DFT (r2SCAN) gives the substitutional-interstitial Ti-C pair (Ti on the Al site) in AlRu (Pm-3m) (CsCl-type structure, 108-site supercell, separation 3.39 Å, 2 shared host neighbours, C with 2 Al and 4 Ru neighbours) a shortest C-Al distance of 1.93 Å.